We ran GW (G0W0 from PBE) on MgZn2C3N6 (space group C2/m) and found that its computed band gap is 4.25 eV.
When NiPt3Al8 (space group Pm-3m) is calculated with optB88-vdW, the formation energy is -0.84 eV per atom.
When Hg5S2Se3 (space group Imm2) is calculated with PET-MAD-S 1.6 (machine-learned potential), the lowest optical phonon at the zone centre (negative if imaginary) is 20.19 cm⁻¹.
When Cu2TiS3 (space group C2/m) is calculated with PBEsol, the bulk modulus is 68 GPa.
We ran HSE06 on Rb4Br3I (space group Cmmm) (remark: doubtful) and found that its hole mass (harmonic mean over directions) is 1.885 m_e.
When PtNiCuAl3 (space group P4mm) is calculated with HSE06, the density of states within about 0.2 eV of the Fermi level is 0.200 states/eV per atom.
We ran PBEsol on PtCuPd4Fe2 (space group Cmmm) (at 12 gigapascals) and found that its volume is 13.0 Å³ per atom.
We ran PET-OMat-S (machine-learned potential) on Ba2N2I (space group C2/c) and found that its formation energy is -1.05 eV per atom.